Calculated properties

| compound | symmetry | system | functional | remark | result | expt. |
|---|---|---|---|---|---|---|
| BiSc3Ge12Se18 | R-3 | (0001) surface plane | r²SCAN+rVV10 | may be polar | surface energy 0.46 J/m² | - |
| Cs8Ta7ReSi8S40 | P1 | - | HSEsol | - | formation energy -1.07 eV per atom | - |
| ReCoP | Pnma | (111) surface | DFT (r2SCAN) | - | surface energy 2.16 J/m² | - |
| Ni3P | I4/m | - | DFT (r2SCAN) | - | formation energy -0.36 eV per atom | Ni3P (I-4): formation enthalpy -50.2 kcal/mol (298 K) |